First-principles data

MnCu6Au5 [Immm] / r²SCAN / volume 14.3 Å³/atom